amorphous SiO2 surface with 4.1 OH groups per square nanometer, reaction O-H* + (O)2Ta(NMe2)3* → (O)3Ta(NMe2)2* + HNMe2 (later ligand exchange; following O-H* + Ta(NMe2)5 → O-Ta(NMe2)4* + HNMe2 and then O-H* + O-Ta(NMe2)4* → (O)2Ta(NMe2)3* + HNMe2; the grafted Ta is bonded to two O of the surface), 1.45 nm² cell / r2SCAN+rVV10 (remark: one patch of a glass that a learned potential made) / highest occupied level of the slab (after the step, with any gaseous product gone, relative to vacuum) -5.72 eV / lowest unoccupied level of the slab (after the step, with any gaseous product gone, relative to vacuum) -1.84 eV / change in the cell's outward dipole (after the step, with any gaseous product gone, from the surface before the step) 0.13 e Å